Simulation summary

| compound | method | remark | result |
|---|---|---|---|
| non-crystalline ZrO2-TiO2-HfO2 (molar ratio 41:34:25) | r²SCAN with HSE06's shift | a learned potential made the glass | calculated Tauc optical gap 4.30 eV; refractive index n at λ = 633 nm 2.235 |
| non-crystalline SiO2–Y2O3–Al2O3–B2O3 (74.2 mol% SiO2, 13.2 mol% Y2O3, 6.3 mol% Al2O3, 6.3 mol% B2O3) | r2SCAN | a learned potential made the glass | total dielectric constant (electronic + ionic) 6.96 |
| non-crystalline B0.6H0.4 (1.626 g/cc) | r²SCAN+rVV10 | a learned potential made the glass | Young modulus 111 GPa; average CN 6.16; bond length (mean) 1.775 Å; energy of formation ΔE_f 0.0373 eV atom⁻¹; calculated pressure 5.6 GPa |
| amorphous W57B31Nb12 | r2SCAN | a learned potential made the glass | gravimetric density 14.81 g/cm³; average CN 11.7; bond length (mean) 2.676 Å; energy of formation ΔE_f 0.00862 eV atom⁻¹ |
| non-crystalline TiO2–Nb2O5 (94.7 mol% TiO2, 5.3 mol% Nb2O5) | r²SCAN+rVV10 | a learned potential made the glass | gravimetric density 3.984 g/cm³; Young modulus 113 GPa; average coordination number of the cations 5.56; bond length (mean) 1.936 Å; energy of formation ΔE_f -3.24 eV atom⁻¹ |
| non-crystalline Si0.7Ca0.3O0.7N0.67 | r²SCAN+rVV10 | a learned potential made the glass | gravimetric density 2.845 g/cm³; Young modulus 122 GPa; average coordination number of the cations 4.63; bond length (mean) 1.998 Å; energy of formation ΔE_f -2.15 eV atom⁻¹ |
| amorphous Si64Al36 oxide | r2SCAN | a learned potential made the glass | total dielectric constant (electronic + ionic) 4.95 |
| amorphous Ge18Sb8Se65Te9 | r²SCAN with HSE06's shift | a learned potential made the glass | refractive index n at λ = 1550 nm 2.706 |
| amorphous Sn44Al30Si14In12 oxide | r2SCAN | a learned potential made the glass | total dielectric constant (electronic + ionic) 12.4 |
| non-crystalline HfO2-SiO2 (molar ratio 95:5) | r2SCAN | a learned potential made the glass | total dielectric constant (electronic + ionic) 17.1 |
| non-crystalline Al2O3–SiO2–Y2O3 (30.3 mol% Al2O3, 50.2 mol% SiO2, 19.5 mol% Y2O3) | a learned potential | - | specific mass 3.345 g/cm³; number density (ρ_N) 76.62 atoms/nm³; average coordination number of the cations 4.79 |
| amorphous Co40Fe29B26Ta5 | r2SCAN | a learned potential made the glass | gravimetric density 8.560 g/cm³; average CN 12.1; bond length (mean) 2.418 Å; energy of formation ΔE_f -0.0256 eV atom⁻¹ |
| non-crystalline Ge50S30Sb20 | r²SCAN with HSE06's shift | a learned potential made the glass | refractive index n at λ = 1550 nm 4.487 |
| non-crystalline ZrO2–La2O3–HfO2 (62.5 mol% ZrO2, 25 mol% La2O3, 12.5 mol% HfO2) | r2SCAN | a learned potential made the glass | total dielectric constant (electronic + ionic) 24.3 |
| non-crystalline Si23P7Te50S20 (at.%) | r²SCAN with HSE06's shift | a learned potential made the glass | refractive index n at λ = 1550 nm 3.133 |
| non-crystalline Si0.45Mg0.29Al0.17B0.09O1.05N0.35 | r²SCAN with HSE06's shift | a learned potential made the glass | calculated Tauc optical gap 5.41 eV; refractive index n at λ = 633 nm 1.697 |
| non-crystalline Hf0.85Lu0.09Si0.06O0.78N0.78 | r2SCAN | a learned potential made the glass | total dielectric constant (electronic + ionic) 24.0 |
| amorphous Hf83Al17 oxide | r²SCAN with HSE06's shift | a learned potential made the glass | calculated Tauc optical gap 5.51 eV; refractive index n at λ = 633 nm 2.049 |
| non-crystalline SiO2–B2O3–GeO2 (71.1 mol% SiO2, 11.1 mol% B2O3, 17.8 mol% GeO2) | r2SCAN | a learned potential made the glass | total dielectric constant (electronic + ionic) 3.94 |
| non-crystalline Si0.38Y0.37B0.25O1.03N0.44 | r²SCAN+rVV10 | a learned potential made the glass | gravimetric density 3.677 g/cm³; Young modulus 99.2 GPa; average coordination number of the cations 4.70; bond length (mean) 1.989 Å; energy of formation ΔE_f -2.63 eV atom⁻¹ |
| a-Co25Fe50P25 | r2SCAN | a learned potential made the glass | gravimetric density 7.268 g/cm³; average CN 12.0; bond length (mean) 2.532 Å; energy of formation ΔE_f -0.162 eV atom⁻¹ |
| amorphous Si50K30B13Na7 oxide | r²SCAN with HSE06's shift | a learned potential made the glass | calculated Tauc optical gap 5.98 eV; refractive index n at λ = 633 nm 1.479 |
| amorphous Si52B24Zn24 oxide | r²SCAN+rVV10 | a learned potential made the glass | gravimetric density 2.622 g/cm³; Young modulus 47.9 GPa; average coordination number of the cations 3.73; bond length (mean) 1.655 Å; energy of formation ΔE_f -2.59 eV atom⁻¹ |
| non-crystalline Ga24Ge14Se62 (at.%) | r²SCAN with HSE06's shift | a learned potential made the glass; this method failed a lab check: Tauc gap, between like materials | calculated Tauc optical gap 1.58 eV |
| non-crystalline Si0.68Al0.19Ca0.13O0.89N0.59 | r²SCAN with HSE06's shift | a learned potential made the glass | calculated Tauc optical gap 5.15 eV; refractive index n at λ = 633 nm 1.745 |
| non-crystalline SiO2–La2O3–ZrO2 (63 mol% SiO2, 21.2 mol% La2O3, 15.8 mol% ZrO2) | r²SCAN+rVV10 | a learned potential made the glass | gravimetric density 4.461 g/cm³; Young modulus 87.1 GPa; average coordination number of the cations 5.53; bond length (mean) 2.135 Å; energy of formation ΔE_f -3.38 eV atom⁻¹ |
| a-Co85Zr15 (at.%) | r2SCAN | a learned potential made the glass | gravimetric density 8.448 g/cm³; average CN 12.5; bond length (mean) 2.607 Å; energy of formation ΔE_f -0.0131 eV atom⁻¹ |
| amorphous C95Si5 at 2.289 g/cm³ | r²SCAN+rVV10 | a learned potential made the glass | Young modulus 247 GPa; average CN 3.11; bond length (mean) 1.484 Å; energy of formation ΔE_f 0.589 eV atom⁻¹; calculated pressure 3.0 GPa |
| non-crystalline Ta2O5–Bi2O3 (76 mol% Ta2O5, 24 mol% Bi2O3) | r²SCAN with HSE06's shift | a learned potential made the glass | calculated Tauc optical gap 4.33 eV; refractive index n at λ = 633 nm 2.142 |
| a-Ta56Ni26Nb18 (at.%) | r2SCAN | a learned potential made the glass | gravimetric density 13.49 g/cm³; average CN 12.5; bond length (mean) 2.867 Å; energy of formation ΔE_f 0.0305 eV atom⁻¹ |
| amorphous Sb5Se50Te45 | r²SCAN+rVV10 | a learned potential made the glass | gravimetric density 5.202 g/cm³; Young modulus 17.1 GPa; average CN 2.25; bond length (mean) 2.631 Å; energy of formation ΔE_f 0.0753 eV atom⁻¹ |
| amorphous B50Al36Ca14 oxynitride with 50% N | r²SCAN+rVV10 | a learned potential made the glass | bond length (mean) 1.804 Å; energy of formation ΔE_f -2.00 eV atom⁻¹ |